Computed values

Task: estimate the r²SCAN+rVV10 result for the reaction HfCp2Me2 → Hf(C5H5)Me2* + C5H5* (HfCp2Me2 = bis(cyclopentadienyl)dimethylhafnium) on bare Pt(111) (1.07 nm² cell) (remark: its electronic state is in doubt).
Answer: smallest of the 5 scissile hafnium–carbon bond distances at the transition state 2.57 angstrom, longest of the 5 scissile Hf–C bond lengths in the TS geometry 3.58 angstrom and lower bound on ν_imag of the transition state 38 cm-1